First-principles data

Compound, Symmetry, System, Theory, Result
monoclinic In2Sn3Br8, C2/m, -, r2SCAN+rVV10, mean Bader charge on indium atoms 0.74 e; mean Bader charge on tin atoms 1.17 e; mean Bader charge on bromine atoms -0.62 e
Y3Sc2Al3O12 garnet, -, -, r2SCAN, electron occupation of the 2p subshell per oxygen atom 5.1; occupied O 2p band center relative to the valence band maximum -1.80 eV
tetragonal TmFe2Ge2, I4/mmm, -, r2SCAN, mean Bader basin volume V_Bader of Tm 15.3 Å^3; mean Bader basin volume V_Bader of Fe 13.4 Å^3; mean Bader basin volume V_Bader of Ge 19.7 Å^3
orthorhombic Y12Co5Sn, Immm, Sn-119 Moessbauer spectrometry, r2SCAN, tin isomer shift referenced to SnO2 or CaSnO3 1.67 mm/s; Mössbauer quadrupole splitting of tin -0.36 mm/s; principal component of the electric field gradient at the tin site 3.90 ×10²¹ V/m²; EFG asymmetry parameter η at the Sn site 0.79